{"compound": "β-ruthenium tetraphosphide", "space_group": "P1̄", "system": "(111) slab, terminated by P over P and Ru, from the bulk band edges", "method": "r²SCAN", "electron affinity [eV]": 4.05}
{"compound": "ordered CuIn₀.₅Ga₀.₅S₂", "space_group": "I4̄", "system": "(101) slab, terminated by Cu over S and Cu, from the bulk band edges", "method": "r²SCAN", "electron affinity [eV]": 4.50}